a bilayer of boron phosphide on MoSSe (Se-Mo-S from the bottom) midway between AbA Ba and AbA Cb stacking, sites lettered from the bottom, anions in capitals, strained to a common lattice by optB86b-vdW (remark: not checked against measurements) → potential step (top vacuum minus bottom vacuum) -542.2 mV
bilayer of GaSe-type GaInS2 (S-Ga-In-S from the bottom) on PtSe2 in AbC AccA stacking, stacking sequence read from the bottom up, capital letters denote anions, lattice-matched by strain by HSE06-D3(BJ) on r²SCAN+rVV10 geometries (remark: not checked against measurements) → potential step (top vacuum minus bottom vacuum) -323.9 mV
AbbA CbA ZrSSe/GaSe bilayer, ZrSSe on top with its Se plane facing GaSe, then Zr, then S, stacking sequence read from the bottom up, capital letters denote anions, lattice-matched by strain by rev-vdW-DF2 (remark: not checked against measurements) → potential step (top vacuum minus bottom vacuum) -56.2 mV, rigid-layer shear mode frequency 17.5 1/cm, rigid-layer breathing mode frequency 30.3 1/cm
SnSSe (S-Sn-Se from the bottom) on HfSe2 bilayer midway between AbC AcB and AbC BaC stacking, stacking sequence read from the bottom up, capital letters denote anions, lattice-matched by strain by optB86b-vdW (remark: not checked against measurements; rough, as the gap is nearly or fully closed) → potential step (top vacuum minus bottom vacuum) 268.2 mV
bilayer of GaSe-type Ga2SSe (Se-Ga-Ga-S from the bottom) on PtSe2 in AbC AbbA stacking, stacking sequence read from the bottom up, capital letters denote anions, lattice-matched by strain by HSE06-D3(BJ) on r²SCAN+rVV10 geometries (remark: not checked against measurements) → potential step (top vacuum minus bottom vacuum) -65.3 mV
ZrSSe (Se/Zr/S, bottom to top) atop monolayer SnS2, AbC CaB stacking, stacking sequence read from the bottom up, capital letters denote anions, lattice-matched by strain by rev-vdW-DF2 (remark: not checked against measurements) → potential step (top vacuum minus bottom vacuum) -77.1 mV